According to mTASK, YInN2 (I-42d) has an electron band mass of 0.47 mₑ.

At the DFT-r2SCAN level, Ca3Se2Te (P-3m1) shows an electron band mass of 0.39 mₑ.